{"formula": "MnPuO₄", "sg": "Cmmm, No. 65", "xc": "r2SCAN+U", "μ0M [T]": 1.10, "DOS spin polarization at EF [%]": 100}
{"formula": "Mg2NiIr3Sn4", "sg": "P-4m2", "xc": "r2SCAN", "width of the hyperbolic frequency range [eV]": 0.00, "mean imaginary part of the interband dielectric function from 800 to 2500 nm": 37}
{"formula": "Mg₆Ga₃Sn", "sg": "P2₁/c, No. 14", "xc": "r2SCAN", "Sn 5p orbital occupancy per atom": 3.8, "normalized first moment of the occupied Sn 5p projected density of states about EF [eV]": -2.83}
{"formula": "Nb6O", "sg": "C2/m", "xc": "r2SCAN", "volume-normalized absorption cross section of a small nanosphere in water (400–700 nm) [μm²/μm³]": 11, "volume-normalized absorption cross section of a small nanosphere in water (700–1350 nm) [μm²/μm³]": 3.6}
{"formula": "YPTeSe₃", "sg": "P-1, No. 2", "xc": "r2SCAN+rVV10", "second-order elastic constant C44 [GPa]": 5.7, "second-order elastic constant C55 [GPa]": 15.4, "second-order elastic constant C66 [GPa]": 8.5, "second-order elastic constant C14 [GPa]": 0.8, "second-order elastic constant C15 [GPa]": -6.7, "second-order elastic constant C16 [GPa]": -5.3}
{"formula": "Na₃AlBr₆", "sg": "Cmc2₁, No. 36", "xc": "r2SCAN+rVV10", "energy above the hull (EAH) [meV/atom]": 74, "cohesive energy [eV/atom]": 3.13, "calculated density [g/cm^3]": 3.17}
{"formula": "ScNb2Ga4", "sg": "I4/mmm", "xc": "r2SCAN", "absolute value of the nuclear quadrupole coupling constant of niobium [MHz]": 73.7, "highest nuclear quadrupole resonance frequency of niobium [MHz]": 12.3, "zz component of the Ga electric-field-gradient tensor in its principal axis system [×10²¹ V/m²]": -9.43, "Ga quadrupolar asymmetry parameter ηQ": 0.07, "absolute value of the nuclear quadrupole coupling constant of gallium [MHz]": 39.0, "highest nuclear quadrupole resonance frequency of gallium [MHz]": 19.5}
{"formula": "ScHfInGa", "sg": "P4mm, No. 99", "xc": "r2SCAN", "nearest-neighbour Hf–Ga distance [Å]": 2.91, "nearest-neighbour Sc–Ga distance [Å]": 2.91, "nearest-neighbour spacing d(In–In) [Å]": 3.07}